DFT results

We ran HSE06+SOC on the GaAs–In0.375Al0.625P heterointerface on a (110) In0.375Al0.625P substrate and found that its electron barrier from the first layer into the second is 0.00656 eV, its hole barrier from the first layer into the second is 0.848 eV, its calculated first layer's gap is 1.35 eV and its calculated second layer's gap is 2.20 eV.
When Ag (111) deposited on ZnAl2O4 (001) is calculated with r2SCAN+rVV10 (remark: this method failed a lab check: a work of adhesion's change between two substrates), the work of separation is 0.710 J/m², the work of adhesion (at most twice the metal's surface energy) is 0.712 J/m² and the contact angle is 115 degrees.
When Sc7SiS5 (space group Cmcm, No. 63) is calculated with r²SCAN, the mass that the first step takes up as Mg is 3.1 %.
We ran r2SCAN+rVV10 with HSE06 band edges on Fm-3m CsH (110)/I-42d CuGaSe2 (110) and found that its valence offset (film less substrate) is -0.457 eV and its conduction offset (film less substrate) is 1.40 eV.
We ran r2SCAN+rVV10 with HSE06 band edges on I4/mmm In (101) on Cmcm KCuO2 (010) (remark: this method failed a lab check: a barrier's change between two metals on one substrate) and found that its electron barrier is 0.690 eV and its hole barrier is 2.25 eV.
We ran r2SCAN+rVV10 with HSE06 band edges on P-6m2 WN (10-10) on Cc Cu2SiS3 (010) (remark: this method failed a lab check: a barrier's change between two metals on one substrate) and found that its electron barrier is 1.73 eV and its hole barrier is 0.773 eV.
We ran r2SCAN+rVV10 on Im-3m Mo (100) on top of I4/mmm Ba2SnO4 (001) and found that its shortest distance across is 1.90 Å and its interface dipole is 3.13 eV.
We ran r2SCAN+rVV10 on Fm-3m Au (110) on top of R-3m KNdTe2 (10-14) and found that its shortest distance across is 2.72 Å and its interface dipole is 1.40 eV.